Calculated properties

HSE12s predicts that VTi2SiC4 [P3m1] (-1.5% uniaxial strain along [11-20]) has a calculated Eg of 0.00 eV. HSE03 predicts that Ga2Al3As5 [Cm] has a volume of 23.0 A^3/atom. HSE06 predicts that Ni2FeTe4 [C2/m] (P = 10 GPa) has a lowest q = 0 optical phonon frequency ν_opt (minus sign if imaginary) of 59.99 1/cm. PBEsol gives Ru2Ni2Sr2SiGe3 [C2] an enthalpy of formation of -0.56 eV atom⁻¹. mBEEF predicts that Pt4AlTa [F-43m] has an electronic density of states near the Fermi level (within about 0.2 eV) of 0.504 states/eV per atom. BEEF-vdW predicts that Ti2MoB2 [P4/mbm] has an electronic density of states near the Fermi level (within about 0.2 eV) of 0.516 states/eV per atom. PBEsol predicts that AgYNa2Br6 [R3] has an enthalpy of formation of -1.56 eV atom⁻¹. PBEsol predicts that Ba2PI [R3m] has a lowest q = 0 optical phonon frequency ν_opt (minus sign if imaginary) of 54.13 1/cm, a mean phonon thermal conductivity κph at a temperature of 300 K of 1.396 W/m·K, an in-plane (⊥ c) lattice thermal conductivity at 300 K of 1.630 W/m·K, a c-axis lattice thermal conductivity at 300 K of 0.928 W/m·K and a Tr(κL)/3 at 300 K with zero isotopic mass variance of 1.398 W/m·K. PBEsol predicts that SnGe3Si6 [I-4m2] (-1% uniaxial strain along [110]) has a ΔE vs. the undeformed cell of 0.696 meV/atom and a σ_uniaxial (tensile > 0) of -1.003 GPa. r²SCAN predicts that Ag4Ru [R-3m] has a lowest q = 0 optical phonon frequency ν_opt (minus sign if imaginary) of 41.13 1/cm. PBEsol predicts that Zn2Zr3Sc2 [R3m] (remark: without LO-TO splitting) has a maximum zone-center phonon frequency (no LO-TO splitting) of 229 1/cm. r²SCAN+D3(BJ) gives 1T-VTe2 an electronic density of states near the Fermi level (within about 0.4 eV) of 0.704 states/eV per atom, a spin polarization near EF of 71.44 % and a maximum spin magnetic moment on a single atom of 1.617 μB.